DFT results

compound, space group, method, zero-point energy E_ZP from r2SCAN phonons [meV atom⁻¹], highest r2SCAN phonon frequency [1/cm], "lowest cell-doubling phonon frequency (r2SCAN, negative if imaginary) [1/cm]", "first phonon band gap edge ratio from r2SCAN (upper/lower, 1 when there is no gap)", harmonic ρc_v(298 K) from r2SCAN [MJ/(m³·K)]
CaNi₂O₄, No. 13, "harmonic phonons (r2SCAN, with PBEsol+U's Born charges)", 67.8, 653, 21, 1, 2.83